Computed values

crystal & space group & case & theory & lowest optical phonon at the zone centre (negative if imaginary) [cm⁻¹] \\
\hline
AsGa$_{2}$Al$_{2}$N$_{5}$ & R3m, rhombohedral & lattice parameters set to InGa$_{2}$Al$_{2}$N$_{5}$ values & PBEsol & -80.00 \\